dissociative electron attachment to gas-phase WH2 yielding H⁻ and WH
functional: PBE0-D3(BJ)//ωB97X-D3(BJ)
remark: not checked against measurements
thermochemical threshold E_th(0 K): 2.17 eV

the gas-phase ion-pair formation e⁻ + MoOCl → MoCl⁺ + O⁻ + e⁻
functional: CCSD(T)//ωB97X-D3(BJ)
remark: not checked against measurements; some of this molecule's thresholds have a large triples correction
thermochemical threshold E_th(0 K): 13.11 eV

gas-phase dissociative electron attachment e⁻ + La(iPr-fmd) → La + iPr-fmd⁻, iPr-fmd: N,N'-diisopropylformamidinato
functional: PBE0-D3(BJ)//ωB97X-D3(BJ)
remark: not checked against measurements; a ground state's spin is unsure; an atom's spin-orbit lowering may be too small
thermochemical threshold E_th(0 K): 2.39 eV

gas-phase dissociative ionization e⁻ + Fe(dmbd)(CO)2 → Fe(dmbd)(CO)⁺ + CO + 2 e⁻, dmbd: 2,3-dimethylbutadiene
functional: B2GP-PLYP-D3(BJ)//ωB97X-D3(BJ)
remark: not checked against measurements; a ground state's spin is unsure; spin-contaminated
thermochemical threshold E_th(0 K): 7.40 eV

electron-induced heterolysis BH2(SiH3) → BH2⁺ + SiH3⁻ in the gas phase
functional: B2GP-PLYP-D3(BJ)//ωB97X-D3(BJ)
remark: not checked against measurements
thermochemical threshold E_th(0 K): 10.53 eV

the gas-phase dissociative ionization e⁻ + Ge(NH2) → Ge⁺ + NH2 + 2 e⁻
functional: B2GP-PLYP-D3(BJ)//ωB97X-D3(BJ)
remark: not checked against measurements
thermochemical threshold E_th(0 K): 11.36 eV

dissociative electron attachment to gas-phase AlF2 yielding F⁻ and AlF
functional: PBE0-D3(BJ)//ωB97X-D3(BJ)
remark: not checked against measurements
thermochemical threshold E_th(0 K): 1.28 eV

gas-phase ion-pair dissociation e⁻ + RuH2(PF3)4 → RuH(PF3)4⁺ + H⁻ + e⁻
functional: B2GP-PLYP-D3(BJ)//ωB97X-D3(BJ)
remark: not checked against measurements
thermochemical threshold E_th(0 K): 9.96 eV

dissociative attachment of a free electron to an isolated PH molecule producing P and H⁻
functional: CCSD(T)//ωB97X-D3(BJ)
remark: not checked against measurements
thermochemical threshold E_th(0 K): 2.26 eV

the gas-phase ion-pair formation e⁻ + SnMe3(dmp) → SnMe2(dmp)⁺ + CH3⁻ + e⁻, dmp: 3-dimethylaminopropyl
functional: B2GP-PLYP-D3(BJ)//ωB97X-D3(BJ)
remark: not checked against measurements
thermochemical threshold E_th(0 K): 7.25 eV

the gas-phase dissociative electron attachment e⁻ + Si(OH)2(OEt)2 → Si(OH)2(OEt)⁻ + OEt
functional: B2GP-PLYP-D3(BJ)//ωB97X-D3(BJ)
remark: not checked against measurements; a structure keeps a stray imaginary mode
thermochemical threshold E_th(0 K): 4.00 eV

gas-phase ion-pair dissociation e⁻ + ZrOI → ZrI⁺ + O⁻ + e⁻
functional: r²SCAN-D4//ωB97X-D3(BJ)
remark: not checked against measurements
thermochemical threshold E_th(0 K): 12.88 eV

gas-phase Fe(CO)3(NH3)⁺ production via e⁻ + Fe(CO)4(NH3) → Fe(CO)3(NH3)⁺ + CO + 2e⁻
functional: B2GP-PLYP-D3(BJ)//ωB97X-D3(BJ)
remark: not checked against measurements; the double hybrid and the other functionals disagree; a ground state's spin is unsure
thermochemical threshold E_th(0 K): 9.39 eV

gas-phase ion-pair dissociation e⁻ + SiHCl2I → SiCl2I⁺ + H⁻ + e⁻
functional: PBE0-D3(BJ)//ωB97X-D3(BJ)
remark: not checked against measurements
thermochemical threshold E_th(0 K): 10.65 eV

the gas-phase dissociative electron attachment e⁻ + IrO2H2 → Ir(O)H2 + O⁻
functional: r²SCAN-D4//ωB97X-D3(BJ)
remark: not checked against measurements
thermochemical threshold E_th(0 K): 3.73 eV

reaction GeCl2(NH2)(g) + e⁻ → GeCl(NH2)⁺(g) + Cl(g) + 2e⁻
functional: B2GP-PLYP-D3(BJ)//ωB97X-D3(BJ)
remark: not checked against measurements
thermochemical threshold E_th(0 K): 11.37 eV

gas-phase dissociative ionization e⁻ + TiCl3(OPh) → TiCl2(OPh)⁺ + Cl + 2 e⁻
functional: PBE0-D3(BJ)//ωB97X-D3(BJ)
remark: not checked against measurements; a ground state's spin is unsure
thermochemical threshold E_th(0 K): 11.94 eV

gas-phase dissociative ionization e⁻ + GeMe3(SiCl3) → GeMe3⁺ + SiCl3 + 2 e⁻
functional: ωB97M-V//ωB97X-D3(BJ)
remark: not checked against measurements
thermochemical threshold E_th(0 K): 9.61 eV

gas-phase dissociative electron attachment e⁻ + Cu(thd) → Cu⁻ + thd, thd: 2,2,6,6-tetramethyl-3,5-heptanedionato
functional: PBE0-D3(BJ)//ωB97X-D3(BJ)
remark: not checked against measurements
thermochemical threshold E_th(0 K): 2.19 eV

gas-phase dissociative ionization e⁻ + AlMe3(C2H4) → AlMe2(C2H4)⁺ + CH3 + 2 e⁻
functional: CCSD(T)//ωB97X-D3(BJ)
remark: not checked against measurements
thermochemical threshold E_th(0 K): 8.97 eV

the gas-phase dissociative ionization e⁻ + iPr-fmd → (CH3)2CHNCHN + iPr⁺ + 2 e⁻, parent molecule: the neutral radical of the N,N'-diisopropylformamidinato ligand
functional: B2GP-PLYP-D3(BJ)//ωB97X-D3(BJ)
remark: not checked against measurements
thermochemical threshold E_th(0 K): 10.53 eV

electron-induced cleavage of a free RuBr2(CO)2 molecule into neutral RuBr2(CO), the CO⁺ fragment ion and 2 outgoing electrons
functional: ωB97M-V//ωB97X-D3(BJ)
remark: not checked against measurements
thermochemical threshold E_th(0 K): 15.69 eV

gas-phase dissociative ionization e⁻ + SbH2(OMe) → SbH(OMe) + H⁺ + 2 e⁻
functional: PBE0-D3(BJ)//ωB97X-D3(BJ)
remark: not checked against measurements
thermochemical threshold E_th(0 K): 16.28 eV

gas-phase ion-pair dissociation e⁻ + SiI4 → SiI3⁺ + I⁻ + e⁻
functional: B2GP-PLYP-D3(BJ)//ωB97X-D3(BJ)
remark: not checked against measurements
thermochemical threshold E_th(0 K): 7.05 eV